Calculated properties

r²SCAN+rVV10 run on film of rock-salt MgO(100) on zinc-blende ZnTe(100), fit 2 finished: work of separation = 0.660 J m-2, minimum distance across the interface d_min = 2.03 angstrom, interface dipole potential = -1.49 eV
r²SCAN+rVV10 run on film of monoclinic CuAl(001) on antifluorite K2Te(111) (remark: this method failed a lab check: work of separation) finished: work of separation = 0.621 J m-2
r²SCAN+rVV10 with HSE06 band edges run on hexagonal BeO(11-20)/tetragonal CuAlS2(101) heterojunction finished: valence band offset of the film with respect to the substrate = -4.18 eV, conduction band offset of the film with respect to the substrate = 2.28 eV
r²SCAN+rVV10 with HSE06 band edges run on cubic CdF2(111) contacted by bcc K(110), fit 3 (remark: this method failed a lab check: a barrier's change between two metals on one substrate) finished: n-SBH = -0.102 eV, p-SBH = 5.33 eV
a dielectric-dependent hybrid with spin–orbit coupling run on LaGaO3/KSbO3 heterostructure, pseudomorphic on LaGaO3(001) (remark: this method failed a lab check: barrier for electrons) finished: conduction band offset of the second layer with respect to the first layer = -4.64 eV
r²SCAN+rVV10 run on film of bcc Ta(111) on tetragonal YB4(100) finished: work of separation = 3.41 J m-2, minimum distance across the interface d_min = 2.32 angstrom, work function difference (film minus the substrate) = 0.224 eV
r²SCAN+rVV10 with HSE06 band edges run on Ti(0001)–LiF(110) interface finished: n-SBH = 4.49 eV
r²SCAN+rVV10 with HSE06 band edges run on orthorhombic AlGaN2(100) [wurtzite (11-20)]/hexagonal AlN(11-20) heterojunction, fit 2 finished: valence band offset of the film with respect to the substrate = 0.398 eV, conduction band offset of the film with respect to the substrate = -0.857 eV
r²SCAN+rVV10 run on film of cubic CaO(100) on rhombohedral Ba3W2O9(11-20) finished: work of separation = 0.543 J m-2, minimum distance across the interface d_min = 2.59 angstrom, interface dipole potential = 0.787 eV
r²SCAN+rVV10 run on film of cubic TiIr3(100) on hexagonal CaP(10-10) finished: minimum distance across the interface d_min = 2.30 angstrom, interface dipole potential = 1.90 eV
r²SCAN+rVV10 run on film of cubic NaCl(100) on α-CdP2(100) finished: work of separation = 0.268 J m-2, minimum distance across the interface d_min = 2.87 angstrom, interface dipole potential = -0.842 eV
DD-r²SCANH run on triclinic tetraboron carbide (space group P-1, triclinic) finished: calculated energy gap = 4.0 eV; vs observed: B4C (R-3m): band gap 2.09 eV (boron carbide, exact stoichiometry not stated; later revised value)